DFT results

compound & space group & method & remark & result \\
\hline
monoclinic AuLiS$_2$ & C2/m, monoclinic & r²SCAN & without LO-TO splitting & highest-frequency Γ mode without LO–TO splitting 359 cm^-1 \\
monoclinic Cd$_2$SrSbAs & P2$_1$/m, monoclinic & r2SCAN+rVV10 & - & theoretical density 6.09 g cm⁻³; energy above the convex hull of competing phases 12 meV atom⁻¹; E$_{coh}$ per atom 2.79 eV/atom \\
Ba2NiZrO6 & Fm-3m & r²SCAN & - & heat of formation -2.67 eV/atom \\
orthorhombic Zn$_2$Ho & Imma, orthorhombic & r²SCAN & - & theoretical density 8.49 g cm⁻³; energy above the convex hull of competing phases -50 meV atom⁻¹; density of states at the Fermi energy 0.53 per eV per atom \\
hexagonal AuNa$_2$Sb & P6$_3$/mmc, hexagonal & r2SCAN+rVV10 & - & heat of formation -0.47 eV/atom \\
trigonal Mn$_2$SrSb$_2$ & P$\bar{3}$m1, trigonal & r2SCAN+rVV10 & - & largest principal effective mass of holes 1.36 m₀; energy separation to the next band at the valence band maximum 0.00 eV; smallest vertical gap to the next band up among states near the conduction band edge 0.77 eV; minimum VB1–VB2 splitting over states near the VBM 0.00 eV \\
hexagonal SnCoHf & P$\bar{6}$2m, hexagonal & r²SCAN & - & mean atomic volume 17.2 Å³ per atom \\
hexagonal Ti$_2$Bi$_2$PoS$_4$ & P$\bar{6}$m2, hexagonal & r2SCAN+D4 & - & width of the spectral range with hyperbolic behavior 0.98 eV; C* value in CIELAB colour space 5; CIE L* 74; a* (redness/greenness) 5; b* (yellowness/blueness) 0.00; smallest principal plasma frequency ħω_p 0.44 eV \\